Simulation summary

DFT (r2SCAN) gives a Zn atom (bonded to 4 O; 2.43 Å from the defect) at interstitial H (charge -1; as a hydroxyl; nearest metals Zn at 2.4 Å, Ga at 2.5 Å, In at 2.6 Å, In at 2.7 Å and Zn at 3.0 Å) in amorphous InGaZnO₄ cooled from the melt at 3 K/ps (remark: such values missed their lab check; a learned potential made the glass; it may ionize in a larger cell; metals trap two of the electrons, and in HSE06 such forms are almost never as stable as charge +1; includes a lasting rearrangement of the glass) a ⁶⁷Zn quadrupole coupling C_Q (eQV_zz/h) of 33.4 MHz and an asymmetry ηQ of the quadrupole coupling tensor of 0.34.
r2SCAN with semicore states gives a Zn atom (bonded to 5 O at 2.02 to 2.12 Å) in amorphous InGaZnO_x (In/Ga/Zn molar ratio 3/1/2) (undefected host, quenched structure no. 4) (remark: such values missed their lab check; a learned potential made the glass) a ⁶⁷Zn quadrupole coupling C_Q (eQV_zz/h) of -18.1 MHz.
DFT (r2SCAN) predicts that a Zn atom (bonded to 4 O; to 5 O without the defect; 2.65 Å from the defect) at interstitial H (charge -1; as a hydroxyl; nearest metals Zn at 2.4 Å, Zn at 2.5 Å, Zn at 2.5 Å, Zn at 2.6 Å and Zn at 2.7 Å) in amorphous In-Zn-O with In:Zn = 1:5 (remark: such values missed their lab check; a learned potential made the glass; metals trap two of the electrons, and in HSE06 such forms are almost never as stable as charge +1; includes a lasting rearrangement of the glass) has a ⁶⁷Zn quadrupole coupling C_Q (eQV_zz/h) of 16.8 MHz and an asymmetry ηQ of the quadrupole coupling tensor of 0.07.
LAK on r2SCAN geometries predicts that a Zn atom (bonded to 4 O; 2.89 Å from the defect) at an O vacancy holding one H (charge -1; as H on metal; the missing O was bonded to 3 In; nearest metals In at 1.9 Å, In at 2.2 Å, In at 2.4 Å, In at 2.5 Å and Ga at 3.6 Å) in amorphous InGaZnO_x (In/Ga/Zn molar ratio 5/1/6) (remark: such values missed their lab check; a learned potential made the glass; it may ionize in a larger cell; metals trap two of the electrons, and in HSE06 such forms are almost never as stable as charge +1; includes a lasting rearrangement of the glass) has a ⁶⁷Zn quadrupole coupling C_Q (eQV_zz/h) of -10.4 MHz.